G0W0@ωB97X-D3(BJ)//ωB97X-D3(BJ) run on gaseous Zr(MeCp)2(OMe), name: methoxobis(methylcyclopentadienyl)zirconium (remark: not checked against measurements) finished: binding energy of occupied level 19 (counted from the highest, with levels of like energy grouped) = 21.2 eV, binding energy of occupied level 20 (counted from the highest, with levels of like energy grouped) = 21.2 eV, binding energy of occupied level 21 (counted from the highest, with levels of like energy grouped) = 22.2 eV, binding energy of occupied level 22 (counted from the highest, with levels of like energy grouped) = 23.7 eV, binding energy of occupied level 23 (counted from the highest, with levels of like energy grouped) = 26.6 eV, binding energy of occupied level 24 (counted from the highest, with levels of like energy grouped) = 29.1 eV